With HSE06, we obtain for a Si dangling bond (backed by three Si, a centre of the Pb family) near the interface of SiO2 on (111)-oriented Si (d_int = 0.8 Å (in Si, from interface #2)) (remark: one site in one model) a net spin moment (charge state 0) of 1 μB, a length of the Si atom's shortest bond, to Si (charge state 0) of 2.328 Å, an intrinsic atomic orbital (IAO) charge of the Si atom (charge state 0) of -0.01 e and a largest Hirshfeld spin of one atom, on Si (charge state 0) of 0.59 μB.